PBE0-D3(BJ)//ωB97X-D3(BJ) gives the gas-phase dissociative electron attachment e⁻ + ZnCl(acac) → Zn(acac)⁻ + Cl (acac: acetylacetonato) (remark: not checked against measurements) a thermochemical threshold energy at 0 K of 3.24 eV.

transition-state theory on r2SCAN+rVV10 gives the reaction Ru(chd)(CO)3 → Ru(chd)(CO)2* + CO* (Ru(chd)(CO)3 = tricarbonyl(1,3-cyclohexadiene)ruthenium) at a full inhibitor layer of bis(dimethylamino)dimethylsilane (bound by SiMe2(NMe2)2 → SiC6H17N2* + ½ H2; 1.9 per nm²), less one molecule per cell, on pristine Ru(0001) (1.57 nm² supercell, gas pressure 10 Pa) (remark: not checked against measurements; an unconfirmed saddle; the product can fall back, so it assumes a further step that takes 1 s; with estimated vibrations) a log10 of the net rate per site in s⁻¹, ignoring competing reactions (150 °C) of 2.8, a log10 of the net rate per site in s⁻¹, ignoring competing reactions (250 °C) of 2.5 and a log10 of the net rate per site in s⁻¹, ignoring competing reactions (350 °C) of 2.3.

r2SCAN+rVV10 gives the reaction 1/2 N2(g) → N(surface) on N/Al(110) with 1.1 N atoms nm⁻² adsorbed on the originally clean surface (0.90 nm² slab cell) (remark: this method missed its lab check) a mean reaction energy (from zero up to this coverage) of -1.38 eV.

PBE0-D3(BJ)//ωB97X-D3(BJ) gives the gas-phase dissociative electron attachment e⁻ + ZnEt(OiPr) → Zn(OiPr) + C2H5⁻ (remark: not checked against measurements) a thermochemical threshold energy at 0 K of 3.21 eV.

r2SCAN meta-GGA predicts that Mg at the Rh(111)/TiN(111) coincidence interface with Ti-terminated TiN (one solute atom per 1.00 nm², with TiN strained -0.4% and -0.4% to fit a 16:13 surface-cell match at 13.9° rotation) (remark: not checked against measurements; an idealized interface, with no sites tried inside the TiN; the conductor would break within itself first) has a free-surface segregation energy from a substitutional site in bulk Rh (negative if bound) (solute on the TiN fracture surface) of 0.58 eV.

r2SCAN meta-GGA predicts that an O atom (bonded to 1 In and 3 Zn; 3.41 Å from the defect) at interstitial H (charge -1; as H on metal; nearest metals Zn at 1.7 Å, In at 1.8 Å, In at 2.7 Å, Zn at 3.3 Å and In at 3.4 Å) in amorphous oxide with a metal composition of In:Ga:Zn = 1:3:6 (remark: such values missed their lab check; a learned potential made the glass; usually not the lowest form at this charge) has a quadrupole coupling C_Q of ¹⁷O of -1.95 MHz and a field-gradient asymmetry η of 0.39.

DD-RSH-CAM gives the point defect Si$_\text{Ca}$ in cubic calcium fluoride (remark: this charge state isn't settled) a distance from the Si atom to its nearest neighbour, F (charge +2) of 1.64 Å, a displacement of the Si atom from the lattice site (charge +2) of 0.57 Å, a distance from the Si atom to its nearest neighbour, F (charge 0) of 1.85 Å, a displacement of the Si atom from the lattice site (charge 0) of 0.53 Å, a distance from the Si atom to its nearest neighbour, F (charge -1) of 1.76 Å and a displacement of the Si atom from the lattice site (charge -1) of 0.89 Å.

scalar-relativistic r2SCAN predicts that a free pair of neutral chlorine and lanthanum atoms (energetically lowest electronic state obtained) has an energy of the next electron configuration found above the lowest (2.2 Å apart) of 0.29 eV.

r2SCAN-D4//ωB97X-D3(BJ) predicts that the pre-reaction complex of the gas-phase protolysis BBr$_{3}$ + CH$_{3}$OH → BBr$_{2}$OCH$_{3}$ + HBr (S = 0) (remark: not checked against measurements) has an enthalpy at 298 K relative to the separated reactants of -52.7 kJ/mol.

r2SCAN-D4/SMD//B3LYP-D4 with 12 explicit outer waters gives aqueous complex formation ([Pd(H$_{2}$O)$_{4}$]^2+ + C$_{2}$H$_{8}$N$_{2}$ = [Pd(C$_{2}$H$_{8}$N$_{2}$)(H$_{2}$O)$_{2}$]^2+ + 2 H$_{2}$O) (ligand, in any protonation state: ethylenediamine) (remark: the same calculation in ωB97M-V/SMD missed its lab check; the method's mean absolute error on like measurements is 1.9 log units; a structure keeps a stray imaginary mode) a log10 of the binding constant at 25 °C of 23.7.

LAK on r2SCAN geometries predicts that a Zn atom (bonded to 4 O; 2.61 Å from the defect) at interstitial H (charge -1; as H on metal; nearest metals Zn at 1.7 Å, Zn at 1.7 Å, Zn at 2.6 Å, Zn at 2.8 Å and Zn at 3.3 Å) in amorphous form of InGaZnO$_{4}$ (remark: such values missed their lab check; a learned potential made the glass; usually not the lowest form at this charge; includes a lasting rearrangement of the glass; the sign means little, as η is near 1) has a quadrupole coupling C_Q of ⁶⁷Zn of -10.6 MHz.

ωB97M-V//ωB97X-D3(BJ) gives the gas-phase dissociative electron attachment e⁻ + PH2Me → PH2⁻ + CH3 (remark: not checked against measurements) a thermochemical threshold energy at 0 K of 1.83 eV.

rev-vdW-DF2 gives the reaction CH3C(CH2)CH3* + O* → CH3C(CH2)CH2* + OH* on Mo(110) a C-H distance in the transition state (breaking bond) of 1.57 Å, a H-O distance in the transition state (forming bond) of 1.18 Å, a magnitude of the transition state's imaginary frequency (rigid slab) of 1133 cm-1, a net Bader charge on the adsorbate in the transition state of -1.61 e and a zero-point correction to the forward barrier of -0.13 eV.

optB86b-vdW on r2SCAN geometries gives the point defect Ta$_\text{Si}$ in tungsten disilicide (space group I4/mmm) (rich conditions defined by equilibrium with the elemental solids or by vacancy formation energies falling to zero, other intermetallic or compound phases disregarded) (remark: not checked against measurements; may not be converged with the cell's size) a solution energy (W-rich, Ta from bulk Ta) of 2.01 eV and a solution energy (Si-rich, Ta from bulk Ta) of 2.47 eV.

rev-vdW-DF2 predicts that SiCl$_{3}$F(a) → SiCl$_{2}$F(a) + Cl(a) on the Si-terminated (110) face of Mo$_{3}$Si (remark: DFT didn't follow the whole path) has a Si-Cl distance in the transition state (breaking bond) of 2.11 Å, a magnitude of the transition state's imaginary frequency (rigid slab) of 97 cm-1, a net Bader charge on the adsorbate in the transition state of -0.21 e and a zero-point correction to the forward barrier of -0.02 eV.

r2SCAN meta-GGA predicts that the point defect N$_\text{i}$ in Mo$_{3}$Al$_{8}$ (space group C2/m) (β = 101°) has a relaxation volume (220-site supercell) of 3.7 Å³ and a distance from the defect atom to the nearest Al atom of 1.94 Å.

CCSD(T)//PBE0-D3(BJ) gives the gas-phase reaction ZnHBr → Zn + HBr (remark: not checked against measurements) an activation enthalpy at 298 K (one step) of 270.2 kJ/mol.

DD-RSH-CAM gives the point defect Cu$_\text{Zr}$ in monoclinic zirconium oxide (remark: the carriers may be the host's own; a charge may not be stable; a further charge may be stable; this method missed its lab check) a highest stable charge of 3 e.

PBEsol + Boltzmann transport predicts that B19 IrMo (remark: the same calculation in r2SCAN missed its lab check) has a phonon-limited resistivity at 295 K (along a) of 9.50 μΩ cm, a phonon-limited resistivity at 295 K (along b) of 9.83 μΩ cm, a phonon-limited resistivity at 295 K (along c) of 10.3 μΩ cm and a phonon-limited resistivity at 295 K (averaged over directions) of 9.85 μΩ cm.

binary-encounter-Bethe (BEB) theory on Hartree-Fock orbitals with an ωB97M-V threshold gives gaseous PO2Cl (name: chlorodioxophosphorus) (remark: not checked against measurements) a peak total electron-impact ionization cross section of 7.40 Å² and an electron energy at the peak of the ionization cross section of 90 eV.

scalar-relativistic r2SCAN gives a free neutral W atom (lowest spin-unrestricted state found) a highest occupied orbital energy of -4.30 eV.

transition-state theory on rev-vdW-DF2//r2SCAN+rVV10 predicts that the reaction InCp → In* + C5H5* (InCp = (cyclopentadienyl)indium) on TiN (100), bare (1.16 nm² supercell, gas pressure 10 Pa) (remark: this method missed its lab check on sticking probabilities; a lower path may exist) has a log10 of the reverse rate constant in s⁻¹ (250 °C) of 5.1.

TASK gives an O vacancy near the interface of amorphous Al2O3 on amorphous InGa3Zn2O8 (1.2 Å into the amorphous Al2O3 from interface 1) (remark: one site in one model; one charge is only metastable; a nearby site is lower; a lower state of another sort isn't counted; includes a wider rearrangement of the stack; a lower structure may be missing; the same calculation in HSE06 missed its lab check) a transition level above valence band of amorphous InGa3Zn2O8 (+2/+1) of 2.73 eV.

ωB97M-V//ωB97X-D3(BJ) predicts that the PH$_{3}$⁺ + Fe(CO)$_{4}$ + 2e⁻ fragmentation channel of gas-phase Fe(CO)$_{4}$(PH$_{3}$) under electron impact (remark: not checked against measurements; the double hybrid and the other functionals disagree; a ground state's spin is unsure) has a thermochemical threshold energy at 0 K of 10.98 eV.

DLPNO-CCSD(T)/CBS//B3LYP-D4 plus ωB97M-V/SMD solvation gives the aqueous-phase reaction between HCl and InCl$_{2}$(NH$_{2}$)(H$_{2}$O) forming NH$_{3}$ and InCl$_{3}$(H$_{2}$O) (1 M undissociated species in pure water, implicit solvent only) (remark: checked against only a few measurements) a Gibbs energy of reaction at 25 °C of -37.6 kJ/mol.

HSE06 hybrid DFT predicts that the point defect P$_\text{O}$ in β-gallia (space group C2/m) (charge 0, spin 1/2, on the O site with 3 Ga at a mean 1.91 Å, about Cs symmetry, nucleus: O with 3 Ga at 1.84 to 1.96 Å, 3.16 Å from the atom with the most spin, mean of 2 alike) (remark: this charge is never the stable one) has an isotropic ¹⁷O hyperfine coupling a of -18.2 MHz, an axial ¹⁷O hyperfine coupling b (A∥ = a + 2b) of -3.92 MHz, a quadrupole coupling eQVzz/h of ¹⁷O of 6.71 MHz, a field-gradient asymmetry η of 0.03, a net spin on the atom (in its Voronoi cell) of 0.028 electrons and a net s spin on the atom (in its PAW sphere) of 0.002 electrons.

r2SCAN + Boltzmann transport with a constant mean free path predicts that MoGe2 (space group Pnma) (r2SCAN structure, axes b < a < c) (remark: not checked against measurements) has a transverse orbital magnetoresistance Δρ/ρ (averaged over three axes, with field times mean free path at 100 T nm) of 3.0 %, a transverse orbital magnetoresistance Δρ/ρ (averaged over three axes, with field times mean free path at 1000 T nm) of 97 %, a longitudinal orbital magnetoresistance Δρ/ρ (averaged over three axes, with field times mean free path at 100 T nm) of 1.1 % and a longitudinal orbital magnetoresistance Δρ/ρ (averaged over three axes, with field times mean free path at 1000 T nm) of 15 %.

r2SCAN+rVV10 gives the (21$\bar{3}$0) 180° domain wall in wurtzite AlN (IDB* structure, kink-kink separation 2.5 cells, kink-mediated wall motion using the existing kinks, ε$_{biax}$ = -1% (⊥ polar axis)) (remark: not checked against measurements) a wall energy of 307.1 mJ/m², a barrier for the whole wall to move one step of 222.9 mJ/m², a field that removes the barrier for the whole wall to move at 0 K of 28 MV/cm and a change in polarization across the wall of 279.4 μC/cm².

LDA + Kubo-Greenwood on PBEsol geometries predicts that a random distribution of Ni on the Si sublattice of nickel monosilicide (space group Pnma) (12.0 defects per 100 lattice sites, i.e. 24% of the Si sublattice, static lattice, directionally averaged) (remark: not checked against measurements; the lattice partly rebuilt itself on relaxing; a cell changed shape, which a film might not allow) has a residual resistivity of 82.4 μΩ cm and a residual resistivity per defect concentration of 6.9 μΩ cm per % of sites.

RPBE//rev-vdW-DF2 predicts that CH$_{2}$NH on Ir(111) (remark: the same calculation in rev-vdW-DF2 missed its lab check) has an adsorption energy (negative if bound) of -1.00 eV and a formation energy (against CH4(g), NH3(g) and H2(g)) of 1.46 eV.

transition-state theory on r2SCAN+rVV10 predicts that the reaction RuO4 → RuO4* (in which the surface's Si-N bond parts) at a full inhibitor layer of acetylacetone (enol) (bound by Hacac + NH2* → C5H7O2* + NH3; 3.4 per nm²), less one molecule per cell, on amorphous Si$_{3}$N$_{4}$ with surface densities of 4.3 NH$_{2}$ and 4.3 NH per nm² (1.16 nm² supercell, gas pressure 10 Pa) (remark: not checked against measurements; from a constrained structure, not a true saddle; its edge-sharing tetrahedra may be unusually reactive; one patch of a glass that a learned potential made; other bonds change too; the final products' energy is unknown; the slab has a lower form; with estimated vibrations) has a log10 of the net rate per site in s⁻¹, ignoring competing reactions (150 °C) of -43.3, a log10 of the net rate per site in s⁻¹, ignoring competing reactions (250 °C) of -34.9 and a log10 of the net rate per site in s⁻¹, ignoring competing reactions (350 °C) of -29.1.

B3LYP-D4/C-PCM with no outer waters predicts that [Y(HPO$_{4}$)(H$_{2}$O)$_{8}$]+ (solvent: water) (capped square antiprismatic, singlet, ligand bound by 1 phosphoryl O, protonated at phosphoryl O; ligand, in any protonation state: phosphate) has a bond length from Y to the ligand's phosphoryl O of 2.269 Å, a shortest bond length from Y to water of 2.438 Å and a longest bond length from Y to water of 2.584 Å.